* Ti3Ni3PdAs4 (Pm): r²SCAN plasma frequency 1.03 eV, rms Fermi velocity 1.72 ×10⁵ m/s, resistivity times mean free path 85.5 ×10⁻¹⁶ Ω m², lowest plasma frequency 0.84 eV, highest plasma frequency 1.13 eV, resistivity times mean free path along best axis 65.7 ×10⁻¹⁶ Ω m²
* ScAuGaAl (Pmmm, No. 47): r²SCAN plasma frequency 6.08 eV, rms Fermi velocity 8.24 ×10⁵ m/s, resistivity times mean free path 11.4 ×10⁻¹⁶ Ω m², lowest plasma frequency 5.92 eV, highest plasma frequency 6.33 eV, resistivity times mean free path along best axis 10.4 ×10⁻¹⁶ Ω m²
* PrMo6Se8 (R-3, No. 148): r²SCAN plasma frequency 1.18 eV, rms Fermi velocity 1.36 ×10⁵ m/s, resistivity times mean free path 52.5 ×10⁻¹⁶ Ω m², lowest plasma frequency 0.86 eV, highest plasma frequency 1.64 eV, resistivity times mean free path along best axis 27.9 ×10⁻¹⁶ Ω m²
* NiRh2Ir9 (P4/mmm): r²SCAN plasma frequency 6.91 eV, rms Fermi velocity 4.97 ×10⁵ m/s, resistivity times mean free path 5.65 ×10⁻¹⁶ Ω m², lowest plasma frequency 6.08 eV, highest plasma frequency 7.28 eV, resistivity times mean free path along best axis 5.11 ×10⁻¹⁶ Ω m²
* Sr2Ag (I4/mcm, No. 140): r²SCAN plasma frequency 3.64 eV, rms Fermi velocity 4.86 ×10⁵ m/s, resistivity times mean free path 19.6 ×10⁻¹⁶ Ω m², lowest plasma frequency 3.63 eV, highest plasma frequency 3.65 eV, resistivity times mean free path along best axis 19.6 ×10⁻¹⁶ Ω m²
* LaY3Al4 (P4/mmm, No. 123): r²SCAN plasma frequency 3.45 eV, rms Fermi velocity 5.69 ×10⁵ m/s, resistivity times mean free path 25.8 ×10⁻¹⁶ Ω m², lowest plasma frequency 3.40 eV, highest plasma frequency 3.47 eV, resistivity times mean free path along best axis 25.6 ×10⁻¹⁶ Ω m²
* VGaAl2 (I-4m2, No. 119): r²SCAN plasma frequency 1.07 eV, rms Fermi velocity 1.88 ×10⁵ m/s, resistivity times mean free path 92.2 ×10⁻¹⁶ Ω m², lowest plasma frequency 0.83 eV, highest plasma frequency 1.43 eV, resistivity times mean free path along best axis 51.0 ×10⁻¹⁶ Ω m²
* UPu2S6 (Immm, No. 71): r²SCAN plasma frequency 0.83 eV, rms Fermi velocity 1.32 ×10⁵ m/s, resistivity times mean free path 113 ×10⁻¹⁶ Ω m², lowest plasma frequency 0.80 eV, highest plasma frequency 0.89 eV, resistivity times mean free path along best axis 98.7 ×10⁻¹⁶ Ω m²
* Sc5CSe4 (I4/mmm, No. 139): r²SCAN plasma frequency 3.76 eV, rms Fermi velocity 5.19 ×10⁵ m/s, resistivity times mean free path 18.7 ×10⁻¹⁶ Ω m², lowest plasma frequency 1.24 eV, highest plasma frequency 4.52 eV, resistivity times mean free path along best axis 13.1 ×10⁻¹⁶ Ω m²
* La6MgRu2 (C2/m, No. 12): r²SCAN plasma frequency 2.22 eV, rms Fermi velocity 3.07 ×10⁵ m/s, resistivity times mean free path 31.8 ×10⁻¹⁶ Ω m², lowest plasma frequency 1.86 eV, highest plasma frequency 2.77 eV, resistivity times mean free path along best axis 21.7 ×10⁻¹⁶ Ω m²
* ZrNbCu2Sn4 (P4mm, No. 99): r²SCAN plasma frequency 2.50 eV, rms Fermi velocity 4.45 ×10⁵ m/s, resistivity times mean free path 37.1 ×10⁻¹⁶ Ω m², lowest plasma frequency 1.67 eV, highest plasma frequency 2.83 eV, resistivity times mean free path along best axis 29.5 ×10⁻¹⁶ Ω m²
* NbV2Ga4 (I4/mmm, No. 139): r²SCAN plasma frequency 2.37 eV, rms Fermi velocity 2.78 ×10⁵ m/s, resistivity times mean free path 27.8 ×10⁻¹⁶ Ω m², lowest plasma frequency 1.72 eV, highest plasma frequency 2.64 eV, resistivity times mean free path along best axis 23.0 ×10⁻¹⁶ Ω m²
* Mg2Pd4Pt2B (I4/mmm, No. 139): r²SCAN plasma frequency 4.14 eV, rms Fermi velocity 5.20 ×10⁵ m/s, resistivity times mean free path 16.3 ×10⁻¹⁶ Ω m², lowest plasma frequency 3.99 eV, highest plasma frequency 4.44 eV, resistivity times mean free path along best axis 14.4 ×10⁻¹⁶ Ω m²
* TaW2 (Cmcm): r²SCAN plasma frequency 6.50 eV, rms Fermi velocity 8.21 ×10⁵ m/s, resistivity times mean free path 10.0 ×10⁻¹⁶ Ω m², lowest plasma frequency 5.48 eV, highest plasma frequency 7.10 eV, resistivity times mean free path along best axis 8.63 ×10⁻¹⁶ Ω m²
* Zr2PtCu (P21/m, No. 11): r²SCAN plasma frequency 2.96 eV, rms Fermi velocity 2.96 ×10⁵ m/s, resistivity times mean free path 18.4 ×10⁻¹⁶ Ω m², lowest plasma frequency 2.72 eV, highest plasma frequency 3.29 eV, resistivity times mean free path along best axis 15.4 ×10⁻¹⁶ Ω m²
* CeCu4Al (Cmmm, No. 65): r²SCAN plasma frequency 3.81 eV, rms Fermi velocity 3.67 ×10⁵ m/s, resistivity times mean free path 13.9 ×10⁻¹⁶ Ω m², lowest plasma frequency 3.36 eV, highest plasma frequency 4.10 eV, resistivity times mean free path along best axis 12.7 ×10⁻¹⁶ Ω m²